Simulation summary

r2SCAN meta-GGA run on La3Au3AlGa5 (space group Cm) finished: average distance from Ga to its 10 nearest neighbors = 2.979 Å, average distance from Al to its 10 nearest neighbors = 2.962 Å
r2SCAN meta-GGA run on Hf4Ta4GaSi3 (space group P2) finished: average distance from Ga to its 10 nearest neighbors = 2.706 Å, average distance from Si to its 10 nearest neighbors = 2.683 Å
HSE06 hybrid DFT run on RuAlGa (space group Fdd2) finished: average distance from Ga to its 10 nearest neighbors = 2.648 Å